| Formula | Space group | Functional | Result |
|---|---|---|---|
| β′-molybdenum trioxide | - | rev-vdW-DF2 | energy above this structure for a polymorph in space group Pnma 0.025 eV/atom; energy above this structure for a polymorph in space group Cmcm 0.009 eV/atom; energy above this structure for a polymorph in space group P212121 0.003 eV/atom |
| orthorhombic nickel silicide (Ni3Si2) | Cmcm, #63 | rev-vdW-DF2 | energy above this structure for a polymorph in space group Pnma 0.036 eV/atom |